Simulation summary

Q: What does rev-vdW-DF2 give for MoO₂Cl(a) → MoOCl(a) + O(a) on the Mo(321) facet?
A: The dTS(Mo-O), breaking bond is 2.53 angstrom, the magnitude of the imaginary frequency at the transition state in the rigid-slab approximation is 92 cm⁻¹, the Bader charge on the adsorbate in the transition state (net) is -2.01 e and the zero-point energy correction to the forward activation energy is -0.01 eV.